First-principles data

crystal; space group; case; method; result
KRuBi2O6; R3; -2.4% biaxial strain in the (0001) plane; DFT-LDA; "density of states within about 0.2 eV of the Fermi level 0.542 states/eV per atom; spin polarisation near the Fermi level -19.80 %; largest spin moment on one atom 0.367 μB"
Ag2 Au5 Mg1; I4/mmm, tetragonal; biaxial ε∥ = -0.75%, (100) plane; MS-B86bl; density of states within about 0.2 eV of the Fermi level 0.290 states/eV per atom
Cr3 P4; Immm, orthorhombic; -; DFT-LDA; density of states within about 0.2 eV of the Fermi level 0.555 states/eV per atom
P3 Ta2; C2/m, monoclinic; -; rev-vdW-DF2; density of states within about 0.2 eV of the Fermi level 0.503 states/eV per atom